First-principles data

Calculations on SnCd3STe3 in P3m1 (+1.6% biaxial strain in the (11-20) plane, other dimensions held) with DFT (PBEsol) yield a calculated Eg of 0.00 eV.
Calculations on Cd2Zn8Se3STe6 in Pm, No. 6 with Stillinger-Weber (force field) yield a wavenumber of the lowest-lying optical phonon at the Brillouin zone centre (negative if imaginary) of 36.41 cm^-1.